Simulation summary

| Compound | Space group | Theory | Volume per atom [Å3/atom] |
|---|---|---|---|
| Sc4MnRu5 | P4/mmm, No. 123 | r²SCAN | 15.7 |
| hexagonal barium zirconium selenide | P63/mmc, No. 194 | r2SCAN+rVV10 | 28.4 |
| Ni3OF5 | Pmn21, No. 31 | r2SCAN+U | 11.0 |
| TeSe | I4/m, No. 87 | r2SCAN+rVV10 | 29.6 |
| Ag2ICl | I-42d, No. 122 | r2SCAN+rVV10 | 30.0 |
| LiTlThSe3 | Cmcm, No. 63 | r2SCAN+rVV10 | 27.8 |
| C11H10Cl4N2Pd | P-1 | r2SCAN+rVV10 | 11.9 |
| Ti5VZn4 | P4/mmm, No. 123 | r²SCAN | 15.4 |
| TaRuRhZn | F-43m, No. 216 | r²SCAN | 14.5 |
| Mg3Rh2Ag | P4/mmm | r²SCAN | 15.7 |
| Ba2MgO2Cl2 | I4/mmm, No. 139 | r²SCAN | 20.4 |
| InBi2 | P21/m, No. 11 | r2SCAN+rVV10 | 31.9 |